Computed values

crystal, system, theory, remark, result
amorphous InGaZnO4 of low density (5.53 g/cm³), "Ga atom (bonded to 4 O; to 5 O without the defect; 2.46 Å from the defect) at an O vacancy holding one H (charge +1; as H on metal; the missing O was bonded to 3 Ga and 1 Zn; nearest metals Ga at 2.1 Å, Zn at 2.2 Å, Ga at 2.4 Å, Ga at 2.5 Å and Ga at 3.1 Å)", LAK on r2SCAN geometries, such values missed their lab check; a learned potential made the glass; the structure isn't a minimum in HSE06, ⁷¹Ga quadrupolar coupling constant C_Q 12.3 MHz
amorphous GaZnO_x (Ga/Zn = 1/1), "Ga atom (bonded to 4 O at 1.80 to 1.93 Å), melt-quench model no. 2, without defects", r2SCAN with semicore states, such values missed their lab check; a learned potential made the glass, ⁷¹Ga quadrupolar coupling constant C_Q 20.5 MHz
amorphous GaZnO_x (Ga/Zn = 5/1), "Ga atom (bonded to 4 O at 1.82 to 1.93 Å), melt-quench model no. 1, without defects", r²SCAN, such values missed their lab check; a learned potential made the glass, ⁷¹Ga quadrupolar coupling constant C_Q 26.4 MHz; EFG asymmetry parameter η 0.59
a-Ga2O3, "Ga atom (bonded to 5 O; 2.28 Å from the defect) at interstitial H (charge -1; as H on metal; nearest metals Ga at 1.6 Å, Ga at 2.3 Å, Ga at 2.6 Å, Ga at 2.7 Å and Ga at 3.1 Å)", LAK on r2SCAN geometries, such values missed their lab check; a learned potential made the glass; usually not the lowest form at this charge; includes a lasting rearrangement of the glass, ⁷¹Ga quadrupolar coupling constant C_Q -16.3 MHz
amorphous In-Ga-Zn oxide (In:Ga:Zn = 1:3:2), "Ga atom (bonded to 4 O at 1.82 to 1.86 Å), defect-free, quenched sample 3", HSE06 on r2SCAN geometries, such values missed their lab check; a learned potential made the glass, ⁷¹Ga quadrupolar coupling constant C_Q -14.2 MHz
amorphous InGaO_x (In/Ga = 1/2), "Ga atom (bonded to 5 O; 3.68 Å from the defect) at interstitial H (charge -1; as a hydroxyl; nearest metals In at 2.6 Å, In at 2.7 Å, Ga at 2.9 Å, Ga at 3.0 Å and Ga at 3.2 Å)", r²SCAN, "such values missed their lab check; a learned potential made the glass; metals trap two of the electrons, and in HSE06 such forms are almost never as stable as charge +1; includes a lasting rearrangement of the glass", ⁷¹Ga quadrupolar coupling constant C_Q 15.0 MHz; EFG asymmetry parameter η 0.49